Simulation summary

aluminum antimonide, vanadium-on-aluminum substitution by r2SCAN+rVV10 → QTAIM charge of the V atom with the defect in the 0 charge state 1.05 e, QTAIM charge of the V atom with the defect in the -1 charge state 0.96 e